Computed values

Crystal, Case, Method, Remark, Result
anatase (titanium(IV) oxide), "copper dopant on a titanium site, charge 0, spin 3/2, about C2v symmetry, nucleus: Ti with 6 O at 1.88 to 1.98 Å, 3.75 Å from the atom with the most spin, mean of 2 alike", DD-PBE0 on HSE06 geometries, "not checked against measurements; a lower, rearranged state exists", quadrupole coupling constant eQV_zz/h for titanium-47 -7.53 MHz
monoclinic hafnium(IV) oxide, "titanium dopant on a hafnium site, charge +1, spin 1/2, about C1 symmetry, nucleus: Ti with 7 O at 1.88 to 2.24 Å, part of the defect, 2.07 Å from the atom with the most spin", HSE06 hybrid DFT, not checked against measurements, quadrupole coupling constant eQV_zz/h for titanium-47 11.4 MHz; quadrupolar asymmetry parameter η_Q 0.12